Task: estimate the rev-vdW-DF2 result for on Ru(10$\bar{1}$1), the step Ru(cyclo-CH$_{2}$CHCHCHCHCH)(a) → Ru(a) + cyclo-CH$_{2}$CHCHCHCHCH(a) (remark: the barrier may be too low, as DFT didn't follow the whole path).
Answer: Ru-C distance in the transition state (breaking bond) 3.32 Å, magnitude of the transition state's imaginary frequency (rigid slab) 45 cm-1, net Bader charge on the adsorbate in the transition state -0.65 e and zero-point correction to the forward barrier -0.03 eV

Q: What does rev-vdW-DF2 give for the reaction Ru(Me-amd)2(CO)* → Ru(Me-amd)2* + CO* on Al-terminated RuAl(100) (Me-amd: N,N'-dimethylacetamidinate)?
A: The Ru-C distance in the transition state (breaking bond) is 3.31 Å, the magnitude of the transition state's imaginary frequency (rigid slab) is 67 cm-1, the net Bader charge on the adsorbate in the transition state is -3.30 e and the zero-point correction to the forward barrier is -0.10 eV.

Task: estimate the rev-vdW-DF2 result for the reaction Ru(CH2C(CH)CH2)* → Ru* + CH2C(CH)CH2* on Ru/Si-terminated CsCl-type RuSi(110).
Answer: Ru-C distance in the transition state (breaking bond) 2.47 Å, magnitude of the transition state's imaginary frequency (rigid slab) 135 cm-1, net Bader charge on the adsorbate in the transition state -2.00 e and zero-point correction to the forward barrier -0.06 eV